When one impact of a neutral 35 eV Ar atom on bare amorphous InGaZnO4 (incident along the normal, aimed at a point 0.1 Å from the middle of the widest gap between the top atoms, on a line that passes 1.13 Å from O 1.8 Å below the top and 1.83 Å from Zn 2.4 Å below the top, slab at 0 K) is calculated with r²SCAN molecular dynamics (remark: one trajectory, not a mean; a learned potential made the glass), the largest recoil energy imparted to any one indium atom of the target is 6.13 eV, the largest recoil energy imparted to any one gallium atom of the target is 0.98 eV and the largest recoil energy imparted to any one zinc atom of the target is 3.29 eV.